First-principles data

NbIr2Co (Ama2) was studied in PET-OMat-S (machine-learned potential), where its polycrystalline shear modulus in the Voigt-Reuss-Hill approximation equals 139.5 GPa, its Young's modulus E in the Hill approximation equals 358.1 GPa, its ΔE relative to Cmcm equals 12.91 meV atom⁻¹, its Poisson's ratio (Voigt–Reuss–Hill average) equals 0.284, its isotropic aggregate VP equals 5.449 km/s and its S-wave velocity of the polycrystalline material equals 2.994 km/s.
Within hybrid DFT (HSE06), Ba6SiGeO2 (P4/mmm) is found to have a polycrystalline shear modulus in the Voigt-Reuss-Hill approximation of 28.52 GPa, a Young's modulus E in the Hill approximation of 69.70 GPa, a C11 of 81.79 GPa, a C12 of 21.78 GPa, a C13 of 21.83 GPa and a C33 of 81.70 GPa.